Task: estimate the HSE06 on r²SCAN geometries result for cleavage through a sheet of interstitial O in the (10-10) plane of GaN (P63mc) (wurtzite structure, 1.51 O per nm² or 1 per 4 primitive cells of the plane, neutral cell, cut between atomic planes 1.84 Å apart, with Ga and N outermost on both sides) (remark: not checked against measurements).
Answer: change in the relaxed work of separation per O atom (its segregation energy from the crystal to the new surface, negative if it embrittles) -2.19 eV, relative change in the relaxed work of separation (from the pure crystal's) -14.8 % and relaxed work of separation (both faces together) 3.05 J/m²